Calculated properties

Crystal & Symmetry & Case & Method & Remark & Result \\
\hline
intermetallic CaIrSn & #157 & neutral V$_\text{Ir}$ (next to 6 Ca and 3 Sn), periodic cell with 27 atoms & DFT-PBEsol & - & electronic DOS in a window of about ±0.4 eV centered on the Fermi energy 0.501 states/eV per atom \\
intermetallic Hf$_{4}$Zr$_{3}$Ti$_{3}$Cu$_{2}$ & #166 & - & DFT-r2SCAN & - & electronic DOS in a window of about ±0.4 eV centered on the Fermi energy 1.240 states/eV per atom \\
A15 Mo$_{3}$Pt & #223 & Sc$_\text{Mo}$, 1/24 substitution & DFT-r2SCAN & - & electronic DOS in a window of about ±0.4 eV centered on the Fermi energy 0.976 states/eV per atom \\
intermetallic BaIr & #194 & Pd$_\text{Ir}$ (site 1 of 2), 1/16 substitution & optB88-vdW & - & electronic DOS in a window of about ±0.4 eV centered on the Fermi energy 1.026 states/eV per atom \\
Fe2Co5Ge & Pbam & Si substituting for Ge, 1 in 4 & DFT-r2SCAN & - & electronic DOS in a window of about ±0.4 eV centered on the Fermi energy 0.614 states/eV per atom; near-E$_{F}$ spin polarization -47.42 %; net magnetic moment of the simulation cell (spin only) 54.72 μ_B; maximum atom-resolved spin moment 3.039 μ_B \\
As1 Cu3 S4 & #215 & neutral Cl$_\text{i}$, periodic cell with 32 atoms & BEEF-vdW & - & electronic DOS in a window of about ±0.4 eV centered on the Fermi energy 0.341 states/eV per atom \\
Fe2O3 & R-3c & - & DFT-r2SCAN & doubtful & electronic DOS in a window of about ±0.4 eV centered on the Fermi energy 0.284 states/eV per atom; near-E$_{F}$ spin polarization -97.53 % \\
intermetallic Ta$_{2}$WAu & #40 & - & DFT-PBEsol & - & electronic DOS in a window of about ±0.4 eV centered on the Fermi energy 1.059 states/eV per atom; mixing energy relative to W$_{3}$Au and Ta$_{3}$Au in the Pm$\bar{3}$n structure -5.214 meV/atom \\
C3 Ge2 Si3 & #6 & In$_\text{Ge}$ (site 2 of 2), 1/8 substitution & DFT-HSE06 & - & electronic DOS in a window of about ±0.4 eV centered on the Fermi energy 0.103 states/eV per atom \\
intermetallic MgSc$_{3}$Ni$_{8}$ & #8 & Cu$_\text{Ni}$ (site 1 of 4), 1/24 substitution & DFT-HSE06 & - & electronic DOS in a window of about ±0.4 eV centered on the Fermi energy 0.487 states/eV per atom \\
hafnium zirconium nitride HfZr$_{5}$N$_{3}$ & #65 & neutral V$_\text{Zr}$ (site 2 of 4), periodic cell with 36 atoms & HSE12s & - & electronic DOS in a window of about ±0.4 eV centered on the Fermi energy 0.450 states/eV per atom \\
scandium titanium iron antimonide Sc$_{3}$Ti$_{3}$FeSb$_{2}$ & #189 & - & DFT-PBEsol & - & electronic DOS in a window of about ±0.4 eV centered on the Fermi energy 1.114 states/eV per atom; near-E$_{F}$ spin polarization 4.87 %; maximum atom-resolved spin moment 0.867 μ_B; magnetocrystalline anisotropy energy (positive for an easy axis) -0.012 meV/atom; MAE per unit volume (positive for easy-axis anisotropy) -0.101 MJ/m³; element-resolved orbital moment for the most magnetic element 0.022 μ_B \\
intermetallic V$_{5}$Rh$_{4}$Pd & #123 & - & DFT (LDA) & - & electronic DOS in a window of about ±0.4 eV centered on the Fermi energy 1.086 states/eV per atom \\
intermetallic WPdNi$_{4}$ & #216 & neutral V$_\text{W}$, periodic cell with 24 atoms & rVV10 & - & electronic DOS in a window of about ±0.4 eV centered on the Fermi energy 1.178 states/eV per atom \\
intermetallic HfTiRh$_{6}$ & #123 & - & r2SCAN+rVV10+SOC & - & electronic DOS in a window of about ±0.4 eV centered on the Fermi energy 0.837 states/eV per atom \\
Ni2Si & Pmmn & neutral Ni-on-Si antisite, 36-atom cell & HSE03 & - & electronic DOS in a window of about ±0.4 eV centered on the Fermi energy 0.428 states/eV per atom \\
titanium vanadium sulfide TiVS$_{3}$ & #11 & Sb$_\text{S}$ (4-fold site), 1/18 substitution & DFT-r2SCAN & - & electronic DOS in a window of about ±0.4 eV centered on the Fermi energy 0.627 states/eV per atom \\
intermetallic TiTaNb & #156 & neutral Ta$_\text{Nb}$, periodic cell with 27 atoms & DFT-PBEsol & - & electronic DOS in a window of about ±0.4 eV centered on the Fermi energy 1.441 states/eV per atom \\
intermetallic Ta$_{2}$VFe & #123 & - & DFT-PBEsol & - & electronic DOS in a window of about ±0.4 eV centered on the Fermi energy 0.795 states/eV per atom; near-E$_{F}$ spin polarization 8.28 %; maximum atom-resolved spin moment 0.484 μ_B \\
Ba1 Ca1 Ga6 Ge1 Si1 & #38 & - & MS0 & - & electronic DOS in a window of about ±0.4 eV centered on the Fermi energy 0.249 states/eV per atom \\
hafnium zirconium nitride Hf$_{4}$Zr$_{3}$N$_{8}$ & #12 & Sc$_\text{Zr}$ (site 2 of 2), 1/6 substitution & N12 & - & electronic DOS in a window of about ±0.4 eV centered on the Fermi energy 0.203 states/eV per atom \\
intermetallic Sr$_{3}$Ga$_{8}$ & #12 & Sn$_\text{Ga}$ (site 2 of 4), 1/24 substitution & DFT-PBEsol & - & electronic DOS in a window of about ±0.4 eV centered on the Fermi energy 0.367 states/eV per atom \\
Cu4 P8 Si1 Sn3 & #5 & - & TASK & - & electronic DOS in a window of about ±0.4 eV centered on the Fermi energy 0.429 states/eV per atom \\
intermetallic Ca$_{3}$HfPd$_{4}$ & #123 & neutral C$_\text{i}$, periodic cell with 32 atoms & HSE12 & - & electronic DOS in a window of about ±0.4 eV centered on the Fermi energy 0.349 states/eV per atom \\
intermetallic TaV$_{2}$W$_{3}$ & #123 & neutral C$_\text{i}$, periodic cell with 24 atoms & DFT-PBEsol & - & electronic DOS in a window of about ±0.4 eV centered on the Fermi energy 0.657 states/eV per atom \\
intermetallic Y$_{4}$Zn$_{3}$Al & #47 & Hf$_\text{Y}$ (next to 2 Al and 6 Zn), 1/16 substitution & DFT-r2SCAN & - & electronic DOS in a window of about ±0.4 eV centered on the Fermi energy 0.668 states/eV per atom \\
tantalum niobium carbide Ta$_{5}$NbC$_{6}$ & #164 & - & r2SCAN-L & - & electronic DOS in a window of about ±0.4 eV centered on the Fermi energy 0.308 states/eV per atom \\
MgRh3B & C2 & Cu substituting for Mg, 1 in 6 & r2SCAN+SOC & - & electronic DOS in a window of about ±0.4 eV centered on the Fermi energy 0.645 states/eV per atom \\
Cu1 Se4 Ta4 Te4 & #119 & Nb$_\text{Ta}$, 1/8 substitution & DFT-r2SCAN & - & electronic DOS in a window of about ±0.4 eV centered on the Fermi energy 0.659 states/eV per atom \\
Pt3Ag2 & P1 & - & MS-B86bl & - & electronic DOS in a window of about ±0.4 eV centered on the Fermi energy 0.862 states/eV per atom \\
magnesium vanadium oxide MgV$_{4}$O$_{8}$ & #6 & neutral Mg$_\text{V}$ (site 4 of 4), periodic cell with 26 atoms & r2SCAN+D3(BJ)-ATM & - & electronic DOS in a window of about ±0.4 eV centered on the Fermi energy 0.314 states/eV per atom; near-E$_{F}$ spin polarization 99.99 %; net magnetic moment of the simulation cell (spin only) 9 μ_B; maximum atom-resolved spin moment 1.297 μ_B \\
tantalum selenide Ta$_{2}$Se & #129 & Y$_\text{Ta}$ (14-fold site), 1/16 substitution & HSE06+D3(BJ) & - & electronic DOS in a window of about ±0.4 eV centered on the Fermi energy 0.347 states/eV per atom \\